Calculated properties

Within r2SCAN meta-GGA, Fe2TaVO8 (Amm2) is found to have a mean distance from Ta to its 4 nearest neighbours of 1.854 Å.